* BiRuO3 (R3c): r2SCAN+rVV10 mean density of states in a window of roughly ±0.2 eV centred on EF 0.637 states/eV per atom
* InGaSbAs (R3m): r2SCAN DOS at EF 0.063 states/eV per atom
* LiRuCd2 (Fm-3m, No. 225), same cell size and shape as LiRuIn2: PBE mean NN distance 2.824 Å, mean bond length between the Cd site and its 8 nearest neighbours 2.824 Å
* ordered W0.6Mo0.4 (Fmmm, No. 69): PBE volume per atom 16.0 Å^3/atom
* GaSe, 2D sheet, in-plane εxx = εyy = +1.6%: PBEsol E_strain 3.990 meV/atom, average in-plane stress (tensile positive) 1.401 N/m
* GeSSe (P3m1, No. 156): PET-OMat-S+D3(BJ) (machine-learned potential) bulk modulus B0 37 GPa
* CdI2-type NiTe2: r2SCAN mean density of states in a window of roughly ±0.2 eV centred on EF 0.509 states/eV per atom, average Fermi velocity 5.801 10⁵ m/s
* GeSb (Fm-3m, No. 225): r2SCAN (remark: doubtful) DOS at EF 0.456 states/eV per atom